Calculations on a polar tetragonal (P4mm) PbTiO₃(001) slab between the (001) faces of two short-circuited aluminum electrodes (16 cation-plane slab terminated by TiO₂ at the bottom and PbO at the top, Al electrodes (fcc) strained in-plane to the film, abrupt interfaces, single domain, P down (toward the bottom interface)) with PBEsol on r²SCAN+rVV10 geometries (remark: not checked against measurements; an electrode reconstructed; sensitive to the k-mesh; carriers spilled into the film in r2SCAN+rVV10, so barriers and fields reflect a pinned band edge, not the interface) yield an out-of-plane electric field in the film (negative when opposite to the polarization) of -2.4 MV/cm. With RPBE on r²SCAN+rVV10 geometries, we obtain for a metal-ferroelectric-metal stack of (001)-oriented Pca2_1 Hf₀.₅Zr₀.₅O₂ and Si-terminated CoSi₂(001) at zero bias (t = 10 cation layers, ordered alloy, fluorite CoSi₂ strain-matched to the film, abrupt monodomain model, P = 0 for cubic fluorite) (remark: not checked against measurements; the electrode is strained by up to 5.1%) an out-of-plane electric field in the film (negative when opposite to the polarization) of 0.1 MV/cm. Calculations on a short-circuited capacitor of monoclinic P21/c Hf₀.₅Zr₀.₅O₂ (001) between O-terminated RuO₂(100) electrodes (8 cation planes thick, ordered alloy, clamped to the polar phase's lattice, twofold axis a along the polar phase's long axis, rutile RuO2 strained to fit the film, abrupt single-domain model) with r²SCAN+rVV10 (remark: not checked against measurements) yield an absolute value of the out-of-plane field E_z in the film of 0.0 MV/cm. With RPBE on r²SCAN+rVV10 geometries, we obtain for a parallel-plate capacitor of wurtzite-type Al₀.₆₇Sc₀.₃₃N(0001) with both Mo(110) plates grounded (8 cation planes thick, ordered alloy with zigzag chains of the rarer cation, bcc Mo strained to fit the film, abrupt single-domain model, with Ru in place of the metal of the electrode's first plane at its top interface, polarized away from the top interface) (remark: not checked against measurements; an electrode reconstructed) an out-of-plane electric field in the film (negative when opposite to the polarization) of -1.1 MV/cm. Calculations on the Mo/o-HfO₂/Mo stack in short circuit ((001)-oriented Pca2_1 film, (110)-oriented metal) (8 cation planes thick, bcc Mo strained to fit the film, abrupt single-domain model, polarization counted from cubic fluorite, with 1 O removed for each outermost cation at its top interface, polarized toward the top interface) with TASK on r²SCAN+rVV10 geometries (remark: not checked against measurements) yield an out-of-plane electric field in the film (negative when opposite to the polarization) of -7.4 MV/cm. Calculations on the short-circuited Ru/wz-Al₀.₆₇Sc₀.₃₃N/Ru heterostructure with all layers (0001)-oriented (8 cation planes thick, ordered alloy with zigzag chains of the rarer cation, hcp Ru strained to fit the film, abrupt single-domain model, with 2/3 N added for each outermost cation at its top interface, polarized away from the top interface) with LDA on r²SCAN+rVV10 geometries (remark: not checked against measurements) yield an out-of-plane electric field in the film (negative when opposite to the polarization) of -4.2 MV/cm. Calculations on (0001)-oriented wurtzite Al₀.₆₇Sc₀.₃₃N between short-circuited titanium-terminated TiN(111) electrodes (8 cation planes thick, ordered alloy with zigzag chains of the rarer cation, rock-salt TiN strained to fit the film, single domain, with In in place of all the outermost cations at its top interface, polarized away from the top interface) with PBEsol on r²SCAN+rVV10 geometries (remark: not checked against measurements; the electrode is strained by up to 5.6%; an interface reacted) yield an out-of-plane electric field in the film (negative when opposite to the polarization) of -1.2 MV/cm. Calculations on a shorted capacitor of polar (Pca21) Hf0.5Zr0.5O2 (111) between Rh(111) electrodes (6 cation planes thick, ordered alloy, fcc Rh strained to fit the film, abrupt single-domain model, polarization counted from cubic fluorite, with 1/2 O removed and 1/2 N added for each outermost cation at its top interface, polarized away from the top interface) with TASK on r²SCAN+rVV10 geometries (remark: not checked against measurements) yield an out-of-plane electric field in the film (negative when opposite to the polarization) of 2.4 MV/cm. With r²SCAN+rVV10, we obtain for the W/o-Hf₀.₅Zr₀.₅O₂/W stack in short circuit ((001)-oriented Pca2_1 film, (110)-oriented metal) (8 cation planes thick, ordered alloy, bcc W strained to fit the film, abrupt single-domain model, polarization counted from cubic fluorite, with 1/2 O removed and 1/2 F added for each outermost cation at its top interface, polarized away from the top interface) (remark: not checked against measurements) an out-of-plane electric field in the film (negative when opposite to the polarization) of 3.9 MV/cm. With PBEsol on r²SCAN+rVV10 geometries, we obtain for a shorted capacitor of polar (Pca21) Hf0.5Zr0.5O2 (001) on Ti-ended TiN(111) and under Ta(110) (8 cation planes thick, ordered alloy, rock-salt TiN and bcc Ta strained to fit the film, abrupt single-domain model, polarization counted from cubic fluorite, polarized away from the top interface) (remark: not checked against measurements; the film became distorted at an interface) an out-of-plane electric field in the film (negative when opposite to the polarization) of -3.1 MV/cm. Calculations on a shorted capacitor of wurtzite Zn0.67Mg0.33O (0001) between Ta-ended TaC(111) electrodes (8 cation planes thick, ordered alloy with zigzag chains of the rarer cation, rock-salt TaC strained to fit the film, single domain) with LDA on r²SCAN+rVV10 geometries (remark: not checked against measurements; an interface reacted; a band edge is near the Fermi level in r2SCAN+rVV10, so carriers may spill into the film) yield an out-of-plane electric field in the film (negative when opposite to the polarization) of -1.2 MV/cm. Calculations on a shorted capacitor of polar (Pca21) Hf0.5Zr0.5O2 (001) between Mo(110) electrodes (8 cation planes thick, ordered alloy, bcc Mo strained to fit the film, abrupt single-domain model, polarization counted from cubic fluorite, with Ru in place of the metal of the electrode's first plane at its top interface, polarized away from the top interface) with r²SCAN+rVV10 (remark: not checked against measurements) yield an out-of-plane electric field in the film (negative when opposite to the polarization) of -2.2 MV/cm. Calculations on ferroelectric orthorhombic (Pca2_1) Hf₀.₅Zr₀.₅O₂(001) sandwiched between NbN(110) electrodes under short-circuit conditions (thickness: 8 cation planes, alloy: ordered, electrodes: NbN (B1) strained to the film, model: abrupt single-domain, P reference: cubic fluorite) with LDA on r²SCAN+rVV10 geometries (remark: not checked against measurements) yield an out-of-plane electric field in the film (negative when opposite to the polarization) of -8.1 MV/cm. Calculations on a shorted capacitor of tetragonal (P4mm) BaTiO₃ (001) on SrO-ended SrRuO₃(001) and under Pd(001) (TiO₂-ended film 17 cation planes thick, cubic perovskite SrRuO₃ and fcc Pd in-plane matched to the film, abrupt single-domain, polarization pointing down) with RPBE on r²SCAN+rVV10 geometries (remark: not checked against measurements; sensitive to spin; a band edge is near the Fermi level in r2SCAN+rVV10, so carriers may spill into the film) yield an out-of-plane electric field in the film (negative when opposite to the polarization) of -1.2 MV/cm. With TASK on r²SCAN+rVV10 geometries, we obtain for a shorted capacitor of tetragonal (P4mm) PbZr0.5Ti0.5O3 (001) between Pd(001) electrodes (16 cation planes thick, ending in (Zr,Ti)O2 below and PbO above, ordered alloy, fcc Pd strained to fit the film, single domain, polarized toward the top interface) (remark: not checked against measurements; sensitive to the k-mesh; sensitive to spin) an out-of-plane electric field in the film (negative when opposite to the polarization) of 0.6 MV/cm. With r²SCAN+rVV10, we obtain for a shorted capacitor of polar (Pca21) Hf0.5Zr0.5O2 (001) on Ti-ended TiN(111) and under Pd(111) (8 cation planes thick, ordered alloy, rock-salt TiN and fcc Pd strained to fit the film, abrupt single-domain model, polarization counted from cubic fluorite, polarized toward the top interface) (remark: not checked against measurements; the top electrode is strained by up to 5.4%) an out-of-plane electric field in the film (negative when opposite to the polarization) of 12.6 MV/cm. Calculations on a short-circuited capacitor of monoclinic P21/c ZrO₂ (001) between O-terminated RuO₂(100) electrodes (8 cation planes thick, clamped to the polar phase's lattice, twofold axis a along the polar phase's long axis, rutile RuO2 strained to fit the film, abrupt single-domain model) with LDA on r²SCAN+rVV10 geometries (remark: not checked against measurements; an electrode reconstructed) yield an absolute value of the out-of-plane field E_z in the film of 0.0 MV/cm. With PBEsol on r²SCAN+rVV10 geometries, we obtain for a shorted capacitor of polar (Pca21) HfO2 (001) between Hf(0001) electrodes (8 cation planes thick, hcp Hf strained to fit the film, abrupt single-domain model, polarization counted from cubic fluorite) (remark: not checked against measurements; the electrode is strained by up to 5.6%) an out-of-plane electric field in the film (negative when opposite to the polarization) of 3.4 MV/cm. With r²SCAN+rVV10, we obtain for a polar tetragonal (P4mm) BaTiO₃(001) slab between the (001) faces of two short-circuited platinum electrodes (17 cation planes thick, ending in TiO2, fcc Pt strained to fit the film, abrupt single-domain model, with Sn in place of all the outermost cations at its top interface, polarized toward the top interface, reached by spontaneous reversal from the opposite polarity) (remark: not checked against measurements) an out-of-plane electric field in the film (negative when opposite to the polarization) of 3.4 MV/cm. Calculations on a shorted capacitor of wurtzite Zn0.67Mg0.33O (0001) between N-ended HfN(111) electrodes (8 cation planes thick, ordered alloy with zigzag chains of the rarer cation, rock-salt HfN strained to fit the film, abrupt single-domain model) with r²SCAN+rVV10 (remark: not checked against measurements; an electrode reconstructed; a band edge is near the Fermi level in r2SCAN+rVV10, so carriers may spill into the film) yield an out-of-plane electric field in the film (negative when opposite to the polarization) of -3.7 MV/cm. With PBEsol on r²SCAN+rVV10 geometries, we obtain for a shorted capacitor of tetragonal (P4mm) PbTiO₃ (001) on SrO-ended SrRuO₃(001) and under Au(001) (TiO₂-ended film 17 cation planes thick, cubic perovskite SrRuO₃ and fcc Au in-plane matched to the film, abrupt single-domain, polarization pointing down) (remark: not checked against measurements; the top electrode is strained by up to 5.7%; sensitive to the k-mesh; carriers spilled into the film in r2SCAN+rVV10, so barriers and fields reflect a pinned band edge, not the interface) an out-of-plane electric field in the film (negative when opposite to the polarization) of -3.5 MV/cm. With r²SCAN+rVV10, we obtain for a shorted capacitor of polar (Pca21) Hf0.5Zr0.5O2 (001) between RhAl(110) electrodes (8 cation planes thick, ordered alloy, CsCl-type RhAl strained to fit the film, abrupt single-domain model, polarization counted from cubic fluorite) (remark: not checked against measurements) an out-of-plane electric field in the film (negative when opposite to the polarization) of 4.0 MV/cm. With RPBE on r²SCAN+rVV10 geometries, we obtain for a shorted capacitor of polar (Pca21) ZrO2 (001) between Zr-ended ZrB2(0001) electrodes (8 cation planes thick, AlB2-type ZrB2 strained to fit the film, abrupt single-domain model, polarization counted from cubic fluorite) (remark: not checked against measurements; the film became distorted at an interface) an out-of-plane electric field in the film (negative when opposite to the polarization) of -2.3 MV/cm. With PBEsol on r²SCAN+rVV10 geometries, we obtain for wurtzite Al₀.₇₅Y₀.₂₅N(0001) sandwiched between short-circuited B-terminated ZrB₂(0001) electrodes (8 cation layers, cation-ordered alloy with the minority species in zigzag chains, AlB₂-structured ZrB₂ strained into lattice match with the film, sharp-interface monodomain model) (remark: not checked against measurements; the electrode is strained by up to 5.6%) an out-of-plane electric field in the film (negative when opposite to the polarization) of 5.3 MV/cm.